## Ge(100)-(2×1):H,OH (one OH and one H per dimer, every OH on the same side of the row) after substituting F for 3.1 OH per nm², 1.28 nm² surface cell
r²SCAN+rVV10 results
remark: from a provisional projection
F-Ge ICOHP (avg.), added F attached to 1 Ge: -6.80 eV
ICOBI-derived mean bond order of F–Ge bonds formed by added F having 1 Ge in the first coordination shell: 0.67

## HfCp2(NH) adsorbed on Hf/N-terminated HfN(100)
r²SCAN+rVV10//rev-vdW-DF2 results
remark: the same calculation in rev-vdW-DF2 missed its lab check; an adsorbate's ring lies on the surface, and has nearly left its metal
formation energy w.r.t. Hf(s) + CH4(g) + NH3(g) + H2(g): 8.02 eV

## body-centered cubic Nb, Mg_Nb–V_Nb, in the lowest-lying minimum on its diffusion path
r²SCAN results
remark: a rival form or path lies close; the same calculation in PBEsol missed its lab check
relaxation volume: -5.5 Å³

## AlEt3 adsorbed on Si0.5Ge0.5(100)-(2×1), with one Cl on each dimer atom, coverage 0.82 per nm², reacted: split into AlC4H10Cl (with Cl from the surface, unbound) and C2H5 (on Si), 1 Al-C bond opened
HSE06-D3//r²SCAN+rVV10 results
remark: not checked against measurements; one random arrangement of the alloy; counts from the monomer, though the vapour can be largely dimers; other products may be lower
reaction energy for chemisorption from the gas, with reaction at the surface (negative = exothermic): -1.86 eV

## 3C-SiC (space group F-43m), Ag on Si's site, net spin 2 μB at charge -1 and 1 μB at charge -2
HISS results
remark: the spin is unsure
mass-weighted displacement ΔQ between charge states -1 and -2: 0.77 amu^½ Å
largest atomic displacement between the -1 and -2 charge states: 0.04 angstrom

## gas-phase reaction Hf(CH3)2Cp2 + SiCl(OSiH3)3 → Hf(CH3)2CpCl + Si(OSiH3)3(cyclo[CHCHCHCHCH]), second reactant: a molecular model of a chloride; surface modeled: silica
PW6B95-D3(BJ)//ωB97X-D3(BJ) results
remark: not checked against measurements
heat of reaction ΔH at 298 K: 61.6 kJ mol⁻¹

## Co atom inserted into amorphous Ga2O3, q = +2, ensemble mean over amorphous models, lowest-energy site in each
r²SCAN results
remark: this method missed its lab check; a learned potential made the glass
nearest-neighbour distance from Co: 1.84 angstrom

## monoclinic HfO2 (space group P21/c), Lu on Hf's site next to interstitial Li, charge 0
r²SCAN results
remark: such values missed their lab check
O 1s binding energy shift relative to defect-free bulk in the initial-state approximation (single atom 5.6 Å from the defect centre): 0.19 eV

## a-GaZnO (Ga:Zn = 1:5), Zn atom (neighbours O at 1.98, 2.05 and 2.16 Å; H at 1.67 Å; nearest metal Zn at 2.85 Å; 1.67 Å from the defect) at interstitial H (charge -1; as H on metal; nearest metals Zn at 1.7 Å, Zn at 1.7 Å, Zn at 2.2 Å, Zn at 2.8 Å and Zn at 3.4 Å)
HSE06 on r²SCAN geometries results
remark: such values missed their lab check; a learned potential made the glass; usually not the lowest form at this charge
zinc-67 quadrupolar coupling C_Q: -23.8 MHz
EFG tensor asymmetry: 0.63

## bare Ti(0001), ordered monolayer of the amine C4H11N (R-NH2 → RNH2*, R = butyl), 5.39 molecules per nm², 2 per cell
r²SCAN+rVV10 on rev-vdW-DF2 geometries results
remark: not checked against measurements; r2SCAN+rVV10's magnetism here may be an artefact; without spin, though the layer may be magnetic
grafting energy per molecule from the vapour onto the ungrafted surface (favourable when negative): -1.35 eV

## Si3N4/Al0.25Ga0.75N system (polar Al0.25Ga0.75N orientations), N atom (bonded to 3 Si at 1.73 to 1.88 Å; 3.5 Å from the defect's centre; 3.7 Å into the amorphous Si3N4 from the interface at the metal face (0001) of Al0.25Ga0.75N) at an N vacancy (charge -1; 5.3 Å into the amorphous Si3N4 from the interface at the N face (000-1) of Al0.25Ga0.75N) in a stack
PBEsol ΔSCF on HSE06 geometries results
remark: atoms' shifts narrowly missed their lab check; one small model of the interface; includes this model's interface dipole
N 1s core-level shift relative to the mean binding energy inside defect-free Al0.25Ga0.75N: -0.43 eV
nitrogen 1s chemical shift excluding final-state screening, referred to the average photoemission line inside the Al0.25Ga0.75N without the defect: -0.83 eV
final-state contribution to the N 1s binding-energy shift relative to the mean line inside defect-free Al0.25Ga0.75N: 0.40 eV

## amorphous In-Zn oxide (In:Zn = 1:1), In atom (bonded to 6 O at 2.14 to 2.53 Å), defect-free, quenched sample 7
r²SCAN results
remark: such values missed their lab check, which had only other elements; a learned potential made the glass
¹¹⁵In quadrupole coupling C_Q (eQV_zz/h): 228 MHz
EFG tensor asymmetry: 0.22

## [Ca(C4H4O6)(H2O)5] = [Ca(C4H4O6)(OH)(H2O)4]⁻ + H⁺ in aqueous solution, ligand, in any protonation state: L-tartrate
ωB97M-V/SMD//B3LYP-D4 with no outer waters and a literature proton hydration energy results
remark: this method missed its lab check; the method's mean absolute error on like measurements is 4.1 log units
acid dissociation exponent at 25 °C: 15.3
ΔrG° at 25 °C: 87.2 kJ mol⁻¹

## a-InGaO (In:Ga = 1:2), Ga atom (bonded to 4 O; 2.93 Å from the defect) at an O vacancy holding one H (charge +1; as H on metal; the missing O was bonded to 3 Ga; nearest metals Ga at 1.9 Å, Ga at 2.3 Å, Ga at 2.7 Å, Ga at 2.9 Å and Ga at 2.9 Å)
LAK on r²SCAN geometries results
remark: such values missed their lab check; a learned potential made the glass
quadrupole interaction constant C_Q of the ⁷¹Ga nucleus: 22.9 MHz

## C diffusion along the Σ13 (510)[001] symmetric tilt grain boundary in fcc Cu
GGA-PBEsol results
remark: the same calculation in r2SCAN missed its lab check
Q along [001] (formation + migration): 0.63 eV
Q along [1-50] (formation + migration): 1.51 eV
activation energy in the easiest direction minus the bulk value: -0.56 eV
Qgb,min − Q_bulk + E_seg: -1.55 eV

## B4 ZnO, point defect Pt_Zn, spin magnetic moments of 2 and 1 μB in charge states +2 and +1, respectively
HISS results
remark: the spin is unsure
mass-weighted displacement ΔQ between charge states +2 and +1: 4.83 amu^½ Å
largest atomic displacement between the +2 and +1 charge states: 0.24 angstrom